Calculations on a Ga atom (bonded to 4 O; 2.39 Å from the defect) at an O vacancy holding two H (charge +2; as one H on metal and a hydroxyl; the missing O was bonded to 3 Ga; nearest metals Ga at 1.8 Å, Ga at 1.8 Å, Ga at 2.6 Å, Ga at 3.1 Å and Ga at 3.5 Å) in amorphous Ga2O3 (a-Ga2O3) with DFT (r2SCAN) (remark: not checked against measurements; a learned potential made the glass; without the cell's charged background, about 0.2 eV higher per unit of positive charge; with the core hole its sign may differ) yield an initial-state Ga 1s core-level binding energy shift relative to the Ga average in the defect-free film of 0.63 eV and an initial-state chemical shift of the Ga 1s XPS binding energy from the same atom's defect-free value of 0.44 eV.
With DFT (r2SCAN), we obtain for a Ga atom (bonded to 4 O; 3.85 Å from the defect) at an O vacancy holding two H (charge 0; as two H on metals; the missing O was bonded to 1 Ga and 3 Zn; nearest metals Zn at 1.6 Å, Ga at 1.9 Å, Zn at 1.9 Å, Zn at 3.0 Å and Zn at 3.2 Å) in amorphous Ga-Zn mixed oxide with a molar Ga-to-Zn ratio of 1:2 (remark: not checked against measurements; a learned potential made the glass; with the core hole its sign may differ) an initial-state Ga 1s core-level binding energy shift relative to the Ga average in the defect-free film of -0.20 eV and an initial-state chemical shift of the Ga 1s XPS binding energy from the same atom's defect-free value of -0.09 eV.
With DFT (r2SCAN), we obtain for a Ga atom (bonded to 4 O; 3.74 Å from the defect) at an O vacancy holding one H (charge -1; as H on metal; the missing O was bonded to 1 In, 1 Ga and 2 Zn; nearest metals Zn at 1.4 Å, Ga at 1.6 Å, Zn at 2.3 Å, In at 2.4 Å and Ga at 3.4 Å) in amorphous mixed oxide of indium, gallium and zinc in the atomic proportions 1:3:2 (remark: not checked against measurements; a learned potential made the glass; it may ionize in a larger cell; metals trap two of the electrons, and in HSE06 such forms are almost never as stable as charge +1; without the cell's charged background, about 0.2 eV higher per unit of positive charge; with the core hole its sign may differ) an initial-state Ga 1s core-level binding energy shift relative to the Ga average in the defect-free film of 0.22 eV and an initial-state chemical shift of the Ga 1s XPS binding energy from the same atom's defect-free value of -0.14 eV.
With DFT (r2SCAN), we obtain for a Ga atom (bonded to 4 O; 2.51 Å from the defect) at interstitial H (charge +1; as a hydroxyl; nearest metals Zn at 2.4 Å, Ga at 2.5 Å, In at 2.8 Å, In at 2.9 Å and Zn at 2.9 Å) in amorphous InGaZnO4 (a-InGaZnO4) (remark: not checked against measurements; a learned potential made the glass; includes a lasting rearrangement of the glass; without the cell's charged background, about 0.2 eV higher per unit of positive charge; with the core hole its sign may differ) an initial-state Ga 1s core-level binding energy shift relative to the Ga average in the defect-free film of -0.20 eV and an initial-state chemical shift of the Ga 1s XPS binding energy from the same atom's defect-free value of 0.24 eV.
Calculations on a Ga atom (bonded to 5 O; to 6 O without the defect; 2.45 Å from the defect) at interstitial H (charge +1; as a hydroxyl; nearest metals Ga at 2.5 Å, Ga at 2.5 Å, In at 2.6 Å, Ga at 2.7 Å and In at 3.1 Å) in amorphous mixed oxide of indium, gallium and zinc in the atomic proportions 2:2:1 with DFT (r2SCAN) (remark: not checked against measurements; a learned potential made the glass; without the cell's charged background, about 0.2 eV higher per unit of positive charge; with the core hole its sign may differ) yield an initial-state Ga 1s core-level binding energy shift relative to the Ga average in the defect-free film of 0.00 eV and an initial-state chemical shift of the Ga 1s XPS binding energy from the same atom's defect-free value of -0.19 eV.
With DFT (r2SCAN), we obtain for a Ga atom (bonded to 4 O; 3.81 Å from the defect) at an O vacancy holding two H (charge +2; as one H on metal and a hydroxyl; the missing O was bonded to 3 Ga; nearest metals Ga at 1.8 Å, Ga at 2.4 Å, Ga at 2.8 Å, Ga at 2.9 Å and Ga at 3.1 Å) in amorphous In-Ga-Zn oxide (In:Ga:Zn = 1:4:1) (remark: not checked against measurements; a learned potential made the glass; without the cell's charged background, about 0.2 eV higher per unit of positive charge; with the core hole its sign may differ) an initial-state Ga 1s core-level binding energy shift relative to the Ga average in the defect-free film of 0.10 eV and an initial-state chemical shift of the Ga 1s XPS binding energy from the same atom's defect-free value of -0.11 eV.
Calculations on a Ga atom (bonded to 4 O; 2.62 Å from the defect) at interstitial H (charge +1; as a hydroxyl; nearest metals Zn at 2.4 Å, Zn at 2.5 Å, In at 2.5 Å, Zn at 2.5 Å and Ga at 2.6 Å) in amorphous mixed oxide of indium, gallium and zinc in the atomic proportions 5:1:6 with DFT (r2SCAN) (remark: not checked against measurements; a learned potential made the glass; without the cell's charged background, about 0.2 eV higher per unit of positive charge; with the core hole its sign may differ) yield an initial-state Ga 1s core-level binding energy shift relative to the Ga average in the defect-free film of 0.00 eV and an initial-state chemical shift of the Ga 1s XPS binding energy from the same atom's defect-free value of 0.15 eV.
Calculations on a Ga atom (bonded to 4 O; to 5 O without the defect; 2.26 Å from the defect) at an O vacancy (charge 0; the missing O was bonded to 3 Ga; nearest metals Ga at 1.5 Å, Ga at 1.6 Å, Ga at 2.3 Å, In at 3.1 Å and Ga at 3.4 Å) in amorphous In-Ga mixed oxide with a molar In-to-Ga ratio of 1:5 with DFT (r2SCAN) (remark: not checked against measurements; a learned potential made the glass; with the core hole its sign may differ) yield an initial-state Ga 1s core-level binding energy shift relative to the Ga average in the defect-free film of 0.93 eV and an initial-state chemical shift of the Ga 1s XPS binding energy from the same atom's defect-free value of 0.46 eV.
With DFT (r2SCAN), we obtain for a Ga atom (bonded to 5 O; 3.95 Å from the defect) at an O vacancy holding two H (charge +2; as one H on metal and a hydroxyl; the missing O was bonded to 3 In and 1 Zn; nearest metals Zn at 1.8 Å, In at 2.1 Å, In at 2.4 Å, In at 2.4 Å and Ga at 3.8 Å) in amorphous mixed oxide of indium, gallium and zinc in the atomic proportions 2:1:1 (remark: not checked against measurements; a learned potential made the glass; without the cell's charged background, about 0.2 eV higher per unit of positive charge; with the core hole its sign may differ) an initial-state Ga 1s core-level binding energy shift relative to the Ga average in the defect-free film of 0.41 eV and an initial-state chemical shift of the Ga 1s XPS binding energy from the same atom's defect-free value of 0.19 eV.
With DFT (r2SCAN), we obtain for a Ga atom (bonded to 4 O; to 5 O without the defect; 2.38 Å from the defect) at an O vacancy holding two H (charge +2; as one H on metal and a hydroxyl; the missing O was bonded to 3 In and 1 Ga; nearest metals In at 2.2 Å, In at 2.2 Å, In at 2.3 Å, Ga at 2.4 Å and In at 3.1 Å) in amorphous mixed oxide of indium, gallium and zinc in the atomic proportions 4:1:1 (remark: not checked against measurements; a learned potential made the glass; without the cell's charged background, about 0.2 eV higher per unit of positive charge; with the core hole its sign may differ) an initial-state Ga 1s core-level binding energy shift relative to the Ga average in the defect-free film of 0.20 eV and an initial-state chemical shift of the Ga 1s XPS binding energy from the same atom's defect-free value of 0.29 eV.
Calculations on a Ga atom (bonded to 6 O; to 5 O without the defect; 3.56 Å from the defect) at interstitial H (charge -1; as H on metal; nearest metals Ga at 1.5 Å, Ga at 2.0 Å, Ga at 3.2 Å, Zn at 3.3 Å and Ga at 3.6 Å) in amorphous Ga-Zn mixed oxide with a molar Ga-to-Zn ratio of 5:1 with DFT (r2SCAN) (remark: not checked against measurements; a learned potential made the glass; usually not the lowest form at this charge; includes a lasting rearrangement of the glass; without the cell's charged background, about 0.2 eV higher per unit of positive charge; with the core hole its sign may differ) yield an initial-state Ga 1s core-level binding energy shift relative to the Ga average in the defect-free film of -0.16 eV and an initial-state chemical shift of the Ga 1s XPS binding energy from the same atom's defect-free value of -0.55 eV.
Calculations on a Ga atom (bonded to 4 O; 3.20 Å from the defect) at an O vacancy holding one H (charge +1; as H on metal; the missing O was bonded to 1 In, 2 Ga and 1 Zn; nearest metals Ga at 1.8 Å, Zn at 1.9 Å, In at 2.6 Å, Ga at 2.9 Å and Ga at 3.3 Å) in amorphous mixed oxide of indium, gallium and zinc in the atomic proportions 1:3:6 with DFT (r2SCAN) (remark: not checked against measurements; a learned potential made the glass; includes a lasting rearrangement of the glass; without the cell's charged background, about 0.2 eV higher per unit of positive charge; with the core hole its sign may differ) yield an initial-state Ga 1s core-level binding energy shift relative to the Ga average in the defect-free film of -0.11 eV and an initial-state chemical shift of the Ga 1s XPS binding energy from the same atom's defect-free value of -0.31 eV.
With DFT (r2SCAN), we obtain for a Ga atom (bonded to 5 O; 4.00 Å from the defect) at interstitial H (charge +1; as a hydroxyl; nearest metals Ga at 2.4 Å, In at 2.5 Å, Ga at 2.5 Å, In at 2.6 Å and In at 3.3 Å) in amorphous In-Ga mixed oxide with a molar In-to-Ga ratio of 3:1 (remark: not checked against measurements; a learned potential made the glass; without the cell's charged background, about 0.2 eV higher per unit of positive charge; with the core hole its sign may differ) an initial-state Ga 1s core-level binding energy shift relative to the Ga average in the defect-free film of -0.05 eV and an initial-state chemical shift of the Ga 1s XPS binding energy from the same atom's defect-free value of 0.03 eV.
With DFT (r2SCAN), we obtain for a Ga atom (neighbours O at 1.86, 1.93, 1.93, 1.94 and 2.01 Å; nearest metal In at 2.98 Å) in amorphous In-Ga oxide (In:Ga = 1:1) (defect-free, quenched sample 2) (remark: not checked against measurements; a learned potential made the glass) an initial-state Ga 1s core-level binding energy shift relative to the Ga average in the defect-free film of -0.35 eV.